formula	space group	case	functional	remark	result
wurtzite AlN	P63mc	Y on Al's site next to interstitial N, charge +1, spin 1, about C1 symmetry, nucleus: Y with 6 N at 2.14 to 2.64 Å, part of the defect, 2.31 Å from the atom with the most spin	r²SCAN on HSE06 geometries	the isotropic part lacks core polarization	⁸⁹Y isotropic hyperfine coupling constant 6.22 MHz; A_dip(⁸⁹Y) (A∥ = A_iso + 2A_dip) -2.22 MHz
HI on Mo(110) in the presence of preadsorbed acac (2.3 ligands/nm²)	-	1.75 nm² cell, acac: acetylacetonate	rev-vdW-DF2	this method missed its lab check on clean surfaces; the layer has a lower arrangement that the search missed	binding energy to the surface (negative if bound) -0.48 eV
amorphous In-Ga-O with In:Ga = 1:5	-	Ga atom (bonded to 4 O; 3.93 Å from the defect) at an O vacancy holding one H (charge -1; as H on metal; the missing O was bonded to 1 In and 2 Ga; nearest metals In at 1.9 Å, Ga at 2.0 Å, Ga at 2.8 Å, Ga at 3.5 Å and Ga at 3.6 Å)	LAK on r²SCAN geometries	such values missed their lab check; a learned potential made the glass; it may ionize in a larger cell; metals trap two of the electrons, and in HSE06 such forms are almost never as stable as charge +1	gallium-71 quadrupolar coupling C_Q -15.5 MHz
O vacancy with added F near the amorphous HfO₂/amorphous SiO₂ interface	-	5.5 Å into the a-SiO₂ from interface 1	HSE06	one site in one model; not checked against measurements	E_bind of F (isolated-atom reference, positive = stable against loss of the atom), same charge +1 with and without the atom 6.27 eV; E_bind of F (isolated-atom reference, positive = stable against loss of the atom), same charge 0 with and without the atom 2.52 eV; detachment energy of fluorine as a free atom when the Fermi level lies at the valence band edge of amorphous HfO₂ 4.25 eV; energy required to remove the F atom to a free atom, with the Fermi level at midgap of amorphous HfO₂ 4.26 eV; binding energy Eb referenced to an isolated F atom, positive for a bound state, for the Fermi level at the conduction band minimum of amorphous HfO₂ 4.44 eV
a single Mn adatom on Ru(0001) under 3% of biaxial tension	-	-	r²SCAN+rVV10	not checked against measurements; the program warned about an electronic state	lowest-barrier direction's hop activation energy 0.209 eV
the transition state of the gas-phase protolysis ReF6 + HCOOH → Re(HCOO)F5 + HF	-	doublet path	ωB97X-D3(BJ)	-	imaginary frequency magnitude 127 cm^-1; net Hirshfeld charge on the first reactant moiety -0.06 e; net spin population (α − β) on the first reactant moiety 0.94
perovskite BaTiO3 with 3 La for Ba and 3 Al for Ti in 8 formula units	-	one quasi-random cell, stress-free, space group Cm, pseudocubic axes a ≤ b ≤ c	PBEsol	the same calculation in PBEsol on the r2SCAN+rVV10 structure missed its lab check	optical dielectric constant ε_opt (E ∥ a) 5.71; ε∞ (E ∥ b) 5.79; cc component of the high-frequency dielectric tensor ε∞ 5.79
rearranged form of fluorinated monoclinic ZrO2(-111), with F, after replacing 3.0 O per nm² by 2 F each	-	removal of one surface atom as ZrF4(g), 1.33 nm² cell	RPBE//r²SCAN+rVV10	not checked against measurements; a rebuilt layer, which a real surface needn't reach; an upper bound	removal energy at the easiest site found, with any ligands taken from the surface 0.43 eV
gaseous TaCl3Br	-	name: bromotrichlorotantalum	G0W0@ωB97X-D3(BJ)//ωB97X-D3(BJ)	not checked against measurements	vertical ionization energy from occupied level 1 (counted from the HOMO, degenerate levels as one) 7.5 eV; vertical ionization energy from occupied level 2 (counted from the HOMO, degenerate levels as one) 11.4 eV; vertical ionization energy from occupied level 3 (counted from the HOMO, degenerate levels as one) 11.6 eV; vertical ionization energy from occupied level 4 (counted from the HOMO, degenerate levels as one) 12.1 eV; vertical ionization energy from occupied level 5 (counted from the HOMO, degenerate levels as one) 12.5 eV; vertical ionization energy from occupied level 6 (counted from the HOMO, degenerate levels as one) 12.8 eV
CH₃NC(CH₂)N on the (101) face of Al/Cu-terminated θ-CuAl₂	-	-	rev-vdW-DF2	this method missed its lab check	ΔE_form with CH₄, NH₃ and H₂ gases as the energy reference 2.64 eV
bare α-Al2O3(0001)	-	Nb atom (bonded to 5 Cl, and to 3 O of the surface) of intact adsorbed NbCl5, coverage 0.73 per nm²	r²SCAN on r²SCAN+rVV10 geometries	at best metastable, as a reacted form is lower; less sure, as electrons probably drifted into a level that the hole pulls down	Bader charge on Nb in the core-hole state, including the charge of the hole 2.17 e; increase in the adsorbate's Bader electron population with the core hole (an overestimate of the charge transfer) 0.61
gaseous Fe(CO)3(PF3)	-	name: tricarbonyl(trifluorophosphine)iron	PBE0-D3(BJ)//ωB97X-D3(BJ)	the singlet is spin-contaminated, so the true gap is probably about twice this; a ground state's spin is unsure	singlet energy relative to the triplet (without ZPE) 0.36 eV
oxygen diffusing through bulk aluminum	-	-	RPBE	the same calculation in r2SCAN missed its lab check	Qd, including any defect formation 1.01 eV
osmium monosilicide	Pm-3m	-	RPBE on rescaled r²SCAN geometries	not checked against measurements	bulk ballistic conductance per unit area along [100] at 300 K 0.456 ×10¹⁵ S/m²
zirconium mononitride	Fm-3m	suspended (100)-oriented film, 2.98 nm in thickness,, 13-monolayer film, J ∥ [001], 300 K	PBEsol on rescaled r²SCAN geometries	not checked against measurements	ballistic conductance per unit width for a Fermi level shift of -0.2 eV 35.3 G₀/nm; ballistic conductance per unit width for a Fermi level shift of -0.1 eV 36.3 G₀/nm; ballistic conductance per unit width for a Fermi level shift of +0.1 eV 37.3 G₀/nm; ballistic conductance per unit width for a Fermi level shift of +0.2 eV 38.5 G₀/nm
amorphous InGaZnO₄ with a low mass density of 4.75 g cm⁻³	-	O atom (bonded to 1 In and 2 Ga; 3.42 Å from the defect) at an O vacancy (charge +2; the missing O was bonded to 1 In, 1 Ga and 2 Zn; nearest metals Zn at 1.9 Å, Ga at 2.2 Å, In at 2.6 Å, Zn at 2.7 Å and Zn at 3.0 Å)	r²SCAN	not checked against measurements; a learned potential made the glass; includes a lasting rearrangement of the glass; without the cell's charged background, about 0.2 eV higher per unit of positive charge; with the core hole its sign may differ	initial-state O 1s core-level binding energy shift relative to the O average in the defect-free film 0.16 eV; initial-state oxygen 1s core-electron binding energy minus that of the same atom without the defect -0.21 eV